## InAl2 [P-3m1], (11-20) surface, 7.5 Å film
DFT (r2SCAN) results
vacuum work function: 3.97 eV

## monoclinic PtSeTe(010) [P2₁/m], 9.8 Å film
LDA+SOC results
vacuum work function: 5.11 eV

## orthorhombic KPtRbTe₂(100) [Imm2], 10.0 Å film
r2SCAN+rVV10 results
remark: doubtful
vacuum work function: 3.49 eV

## La3GeN, (100) film, about 10 Å thick (on the ordered crystal's own axes), with Lu for the outermost La
HSE12s results
remark: doubtful: this k-mesh is coarse for a metal
vacuum work function: 2.31 eV

## orthorhombic Al₄CaNi₂Sc(010) [Amm2], 8.0 Å film
DFT (PBEsol) results
vacuum work function: 4.01 eV

## In₂IrSr, (001)-oriented film, about 8 Å thick, with Cd for the outermost In
DFT (LDA) results
vacuum work function: 3.44 eV

## tetragonal FeZr₃(110) [P4/mmm], 4.5 Å film
hybrid DFT (HSE06) results
vacuum work function: 3.72 eV

## orthorhombic TiV₃(001) [Cmcm], 6.3 Å film
vdW-DF-C09 results
vacuum work function: 4.19 eV

## hexagonal Ag₆LaSr₂(101̄0) [P6/mmm], 21.3 Å film
HISS results
vacuum work function: 3.13 eV

## orthorhombic Ca₃InMg(001) [Cmcm], 5.4 Å film
DFT (PBEsol) results
vacuum work function: 2.86 eV

## tetragonal Al₂BaPt₂(100) [I4/mmm], 8.5 Å film
DFT (r2SCAN) results
vacuum work function: 3.35 eV

## rhombohedral SSc₂Te(112̄0) [R3m], 7.5 Å film
DFT (r2SCAN) results
vacuum work function: 3.45 eV

## ruthenium diboride, (100)-oriented film, about 10 Å thick, with Co for the outermost Ru
hybrid DFT (HSE06) results
vacuum work function: 5.08 eV

## rhombohedral CPd₂V₂(101̄1) [R3̄m], 9.8 Å film
hybrid DFT (HSE06) results
vacuum work function: 4.23 eV

## orthorhombic Cs₂SbTl(100) [Imm2], 6.9 Å film
DFT (r2SCAN) results
vacuum work function: 2.28 eV

## MgW4Ir5 [P4/mmm], (110) surface, 5.9 Å film
vdW-DF2 results
vacuum work function: 4.35 eV

## tetragonal Al₃CoNi₃Pt(110) [P4mm], 8.0 Å film
DFT (PBEsol) results
vacuum work function: 4.95 eV

## Ag₄Au, (110)-oriented film, about 9 Å thick ({210} on the underlying cubic axes), with Cu for the outermost Ag
DFT (r2SCAN) results
vacuum work function: 4.35 eV

## In₆Y, (100)-oriented film, about 10 Å thick, with Sn for the outermost In
DFT (PBEsol) results
vacuum work function: 4.27 eV

## AlCa₂Ga₃, (010)-oriented film, about 9 Å thick (on the ordered crystal's own axes), with In for the outermost Al
DFT (PBEsol) results
vacuum work function: 3.79 eV

## orthorhombic LaSi₃Sr(001) [Cmcm], 14.1 Å film
optB88-vdW results
vacuum work function: 2.82 eV

## tetragonal PtZn₃(100) [I4/mmm], 3.7 Å film
hybrid DFT (HSE06) results
remark: doubtful
vacuum work function: 3.38 eV

## orthorhombic barium vanadium trisulfide(010), 11.4 Å film
DFT (PBEsol) results
vacuum work function: 3.45 eV

## beta-niobium subcarbide(112̄0) [P3̄1m], 10.8 Å film
DFT (r2SCAN) results
vacuum work function: 3.25 eV